| Crystal | System | Functional | Remark | Result |
|---|---|---|---|---|
| bare RuO2(110) slab | tetrakis(dimethylamido)hafnium adsorbed, supercell area of 1.18 nm² | optB88-vdW//r2SCAN+rVV10 | not checked against measurements; its electronic state is in doubt; r2SCAN+rVV10's magnetism here may be an artefact | molecular adsorption energy (negative if bound) -4.43 eV |
| germanium (100) surface, 2×1 dimer reconstruction, with one hydrogen atom on each dimer atom | reaction Ge-H* + aniline → Ge-NHPh* + H2, 1.28 nm² slab cell, gas phase at 10 Pa | transition-state theory on rev-vdW-DF2//r2SCAN+rVV10 | this method missed its lab check on sticking probabilities; a lower path may exist; with estimated vibrations | Arrhenius activation energy of the reaction from the adsorbed state (250 °C) 1.82 eV; log10 of the rate constant of the reaction from the adsorbed state in s⁻¹ (250 °C) -6.1; log10 of the reverse rate constant in s⁻¹ (250 °C) -2.2; log10 of the reaction probability per collision (250 °C) -19.8 |
| (001)-oriented monoclinic HfO2 with an aminated surface of 3.8 NH2 bridges and 3.8 OH bridges per nm² | reaction Mo(CO)6 → Mo(CO)5* + CO, 1.06 nm² slab cell, gas phase at 10 Pa | transition-state theory on r2SCAN+rVV10 | this method missed its lab check on sticking probabilities; the slab has a lower form | log10 of the net rate per site in s⁻¹, ignoring competing reactions (150 °C) -8.7; log10 of the net rate per site in s⁻¹, ignoring competing reactions (250 °C) -7.0; log10 of the net rate per site in s⁻¹, ignoring competing reactions (350 °C) -5.9; log10 of the net rate per site in s⁻¹, ignoring competing reactions (450 °C) -5.0 |
| TiN(111) with a full monolayer of O at the next-layer N lattice sites and 1/3 ML H bonded to O | reaction Ru(PhEt)(Et-chd) → C16H21Ru* + H* (by C-H scission; Ru(PhEt)(Et-chd) = (1-ethyl-1,4-cyclohexadiene)(ethylbenzene)ruthenium), supercell area of 0.93 nm² | r2SCAN+rVV10 | - | length of the new H-O bond in the product 0.97 Å; length of the new C-O bond in the product 1.40 Å |
| bare W(110) surface | MoCl5 adsorbed on a full inhibitor layer of imidazole (bound by imidazole → C3H3N2* + ½ H2; 6.1 per nm²), supercell area of 1.48 nm² | r2SCAN+rVV10 | the adsorbed precursor is ionized, so this holds only at about one per cell | shortest distance from the molecule's Cl to an inhibitor's H 2.39 Å; height of the precursor's Mo above the undisturbed layer's top heavy atom 2.8 Å; net Bader charge of the adsorbed molecule -1.09 e |
| hydroxylated monoclinic ZrO2(-111), with 4.5 bridging OH per nm² | MoCl5 adsorbed on a full inhibitor layer of butylphosphonic acid (bound by BuPO3H2 + OH* → PC4H10O3* + H2O; 4.5 per nm²), 1.33 nm² cell | rev-vdW-DF2//r2SCAN+rVV10 | not checked against measurements; the reference layer relaxed to a lower form | molecular adsorption energy (negative if bound) -0.57 eV |
| a-MoO3 surface (4.1 OH nm⁻²) representing the native oxide of molybdenum | reaction Ru(tmm)(CO)3 → Ru(tmm)(CO)2* + CO (Ru(tmm)(CO)3 = tricarbonyl(trimethylenemethane)ruthenium) at a full inhibitor layer of bis(dimethylamino)dimethylsilane (bound by SiMe2(NMe2)2 + H* → SiC4H12N* + C2H7N; 2.0 per nm²), supercell area of 1.46 nm² | r2SCAN+rVV10 | not checked against measurements; one patch of a glass that a learned potential made | reaction energy (from the separated reactants to the adsorbed products) 1.05 eV; reaction energy (from the separated reactants to the separated products) 1.17 eV |
| bare cubic TaN(100), distorted | reaction [C2H3O2]* + Ta(NMe2)5 → NMe2* + [C2H3O2]Ta(NMe2)4* (Ta(NMe2)5 = pentakis(dimethylamido)tantalum) at a full inhibitor layer of acetic acid (bound by AcOH → C2H3O2* + ½ H2; 5.2 per nm²), 1.54 nm² cell | rev-vdW-DF2//r2SCAN+rVV10 | not checked against measurements; a structure isn't fully relaxed; from a constrained structure, not a true saddle; its electronic state is in doubt; the ideal slab's distortion is peculiar to this cell | activation barrier (from the adsorbed state) 4.42 eV |
| amorphous TiO2 with 4.1 OH per nm², carrying the product of O-H* + Mo(PhEt)2 → O-Mo(PhEt)(PhEt·H)* | reaction Mo(PhEt)(PhEt·H)* + H2 → MoH(PhEt)(PhEt·H)* + H* (with that H on an atom that held the fragment), 1.46 nm² cell | r2SCAN+rVV10 | not checked against measurements; a product has no bond to the surface, and might desorb; one patch of a glass that a learned potential made; other bonds change too; the precursor's own reaction is doubtful | reaction energy (from the separated reactants to the adsorbed products) 0.04 eV |
| AlN(0001), with NH2 on three in four of the top Al atoms and NH3 on the rest, carrying the product of Mo(PhEt)2 → Mo(PhEt)* + PhEt | reaction Mo(PhEt)* + H2 → Mo(H2)* + PhEt (with the co-reactant's H-H bond parted), 1.00 nm² slab cell, gas phase at 10 Pa | transition-state theory on r2SCAN+rVV10 | not checked against measurements; a lower path may exist; from a constrained structure, not a true saddle; its electronic state is in doubt; the polar slab has an unscreened field; the precursor's own reaction is doubtful; with estimated vibrations | log10 of the net rate per site in s⁻¹, ignoring competing reactions (150 °C) -9.9; log10 of the net rate per site in s⁻¹, ignoring competing reactions (250 °C) -6.2; log10 of the net rate per site in s⁻¹, ignoring competing reactions (350 °C) -3.7; log10 of the net rate per site in s⁻¹, ignoring competing reactions (450 °C) -2.0 |
| wurtzite-structure (B4) CoO(0001) with 5.7 bridging OH per nm², standing in for the native oxide of cobalt | reaction O-H* + Mo(NtBu)2(NMe2)2 → O-Mo(NtBu)2(NMe2)* + HNMe2 (Mo(NtBu)2(NMe2)2 = bis(tert-butylimido)bis(dimethylamido)molybdenum), 1.40 nm² slab cell, gas phase at 10 Pa | transition-state theory on HSE06-D3(BJ)//r2SCAN+rVV10 | not checked against measurements | Arrhenius activation energy of desorption of the gaseous product (250 °C) 0.67 eV; log10 of the rate constant of desorption of the gaseous product in s⁻¹ (250 °C) 12.0 |
| β-Si3N4(0001) with 6.0 OH/nm² and 6.0 NH/nm² | reaction O-H* + Ru(C6H6)(chd) → O-Ru(chd)(C6H6·H)* (Ru(C6H6)(chd) = (benzene)(1,3-cyclohexadiene)ruthenium), supercell area of 1.50 nm² | ωB97M-V//r2SCAN+rVV10 | r2SCAN+rVV10 missed its lab check on barriers; a lower path may exist; the slab has a lower form | activation barrier (from the adsorbed state) 1.85 eV; transition-state energy (relative to the separated reactants) 0.98 eV |
| amorphous WO3 with 4.1 OH per nm² (a model of tungsten's native oxide), carrying the product of O-H* + Ru(EtCp)(NC4H4) → O-Ru(EtCp)* + pyrrole | reaction Ru(EtCp)* + H2 → RuH* + EtCpH, supercell area of 1.46 nm² | HSE06-D3(BJ)//r2SCAN+rVV10 | not checked against measurements; a lower path may exist; one patch of a glass that a learned potential made; the reference surface relaxed to a lower form | transition-state energy (relative to the separated reactants) 0.90 eV |
| bare NiSi(010), in the setting Pnma, whose b is the shortest axis | reaction Hf(NMe2)4 → Hf(NMe2)3* + NMe2* (Hf(NMe2)4 = tetrakis(dimethylamido)hafnium) at a full inhibitor layer of butanethiol (bound by BuSH → C4H9S* + H*; 4.4 per nm²), 1.13 nm² cell, gas at 10 Pa | transition-state theory on rev-vdW-DF2//r2SCAN+rVV10 | not checked against measurements; crowded by its periodic images; from a constrained structure, not a true saddle; the slab has a lower form; with estimated vibrations | log10 of the rate constant of the reaction from the adsorbed state in s⁻¹ (250 °C) -37.4 |
| Si(100)-(2×1), with one H on each dimer atom | reaction Si-H* + Mo(NtBu)2(NMe2)2 → Si-(Mo(NtBu)2(NMe2)2·H)* (Mo(NtBu)2(NMe2)2 = bis(tert-butylimido)bis(dimethylamido)molybdenum), 2.36 nm² cell, gas at 10 Pa | transition-state theory on HSE06-D3(BJ)//r2SCAN+rVV10 | r2SCAN+rVV10 missed its lab check on sticking probabilities; with estimated vibrations | log10 of the rate constant of the reaction from the adsorbed state in s⁻¹ (250 °C) 2.5 |
| Si0.5Ge0.5(100) terminated with OH on the Si atom and H on the Ge atom of every dimer, on alternate sides of the row | reaction MoO2Cl2 → MoOCl2(H)* + O* (in which the surface's Si-Ge bond parts, with what it took from the surface in brackets, with further changes of bonds), supercell area of 1.22 nm² | HSE06-D3(BJ)//r2SCAN+rVV10 | r2SCAN+rVV10 missed its lab check on barriers; a lower, reacted state exists; one random arrangement of the alloy | activation barrier (from the adsorbed state) 1.07 eV |
| bare Rh(111) | HfCl4 adsorbed on a full inhibitor layer of butanethiol (bound by BuSH → C4H9S* + ½ H2; 7.0 per nm²), less one molecule per cell,, 0.99 nm² cell | rev-vdW-DF2//r2SCAN+rVV10 | not checked against measurements; its electronic state is in doubt; r2SCAN+rVV10's magnetism here may be an artefact; the reference layer relaxed to a lower form | molecular adsorption energy (negative if bound) -0.34 eV |
| bare Ru(0001) surface | (cyclopentadienyl)tris(dimethylamido)hafnium adsorbed on a full inhibitor layer of octylphosphonic acid (bound by OctPO3H2 → PC8H18O3* + ½ H2; 5.7 per nm²), less one molecule per cell,, supercell area of 1.57 nm² | rev-vdW-DF2//r2SCAN+rVV10 | not checked against measurements; the reference layer relaxed to a lower form | molecular adsorption energy (negative if bound) -0.66 eV |
| a-SiO2 (4.1 OH/nm²) | reaction [C4H12NSi]* + CoCp(CO)2 → [C4H12NSi]Co(C5H5)(CO)* + CO (CoCp(CO)2 = dicarbonyl(cyclopentadienyl)cobalt) at a full inhibitor layer of bis(dimethylamino)dimethylsilane (bound by SiMe2(NMe2)2 + H* → SiC4H12N* + C2H7N; 2.1 per nm²), 1.45 nm² slab cell, gas phase at 10 Pa | transition-state theory on r2SCAN+rVV10 | not checked against measurements; one patch of a glass that a learned potential made; the slab has a lower form; with estimated vibrations | log10 of the rate constant of desorption of the gaseous product in s⁻¹ (250 °C) 12.9; log10 of the reaction probability per collision (250 °C) -18.5 |
| bare Pt(111) surface | reaction [C4H7O]* + MoCl5 → Cl* + [C4H7O]MoCl4* at a full inhibitor layer of butanal (bound by butanal → C4H7O* + ½ H2; 5.4 per nm²), supercell area of 1.67 nm² | r2SCAN+rVV10 | not checked against measurements; an unconfirmed saddle; the adsorbed precursor is ionized, so this holds only at about one per cell; the reference layer relaxed to a lower form | activation barrier (from the adsorbed state) 1.47 eV |
| amorphous Al2O3 with 7.2 OH per nm² | MoOF4 adsorbed on a full inhibitor layer of acetylacetone (enol) (bound by Hacac + OH* → C5H7O2* + H2O; 3.6 per nm²), less one molecule per cell,, 1.11 nm² cell | transition-state theory on HSE06-D3(BJ)//r2SCAN+rVV10 | not checked against measurements; one patch of a glass that a learned potential made; the slab has a lower form; with estimated vibrations | log10 of the rate constant of molecular desorption in s⁻¹ (250 °C) 7.1; log10 of the rate constant of molecular desorption in s⁻¹ (400 °C) 9.5; log10 of the rate constant of molecular desorption in s⁻¹ (550 °C) 11.0 |
| bare Ir(111) surface | reaction [C4H9S]* + MoO2Cl2 → Cl* + [C4H9S]MoO2Cl at a full inhibitor layer of butanethiol (bound by BuSH → C4H9S* + ½ H2; 5.7 per nm²), supercell area of 1.59 nm² | rev-vdW-DF2//r2SCAN+rVV10 | not checked against measurements; from a constrained structure, not a true saddle; the top may be a constrained point on the way into the layer | transition-state energy (relative to the separated reactants) 2.00 eV |
| bare Cu(111) vs. amorphous HfO2 with 6.7 F per nm² | initial uptake of tetrakis(ethylmethylamido)hafnium with no inhibitor, gas-phase precursor at a pressure of 10 Pa | transition-state theory on rev-vdW-DF2//r2SCAN+rVV10 (no better than guessing on published processes) | this method missed its lab check on sticking probabilities; first steps on ideal surfaces, not a film's selectivity; one patch of a glass that a learned potential made; the slab has a lower form; this approach missed its lab check on selectivity; uptake on Cu(111) may be too high; uptake on fluorinated HfO2 may be too high | log10 of the uptake rate on Cu(111) over that on fluorinated HfO2 (150 °C) 0.0 |
| Cu2O(100) with 5.6 bridging OH per nm² (a model of copper's native oxide), carrying the product of O-H* + CoCp2 → O-Co(C5H5)* + CpH | reaction Co(C5H5)* + H2 → CoH* + CpH, 1.43 nm² cell, gas at 10 Pa | transition-state theory on optB88-vdW//r2SCAN+rVV10 | not checked against measurements; a bond of the adsorbed molecule is much longer than in the gas; a spin crossing wasn't calculated; its electronic state is in doubt; the precursor's own reaction is doubtful | log10 of the net rate per site in s⁻¹, ignoring competing reactions (150 °C) -10.5; log10 of the net rate per site in s⁻¹, ignoring competing reactions (250 °C) -9.6; log10 of the net rate per site in s⁻¹, ignoring competing reactions (350 °C) -7.0; log10 of the net rate per site in s⁻¹, ignoring competing reactions (450 °C) -5.2 |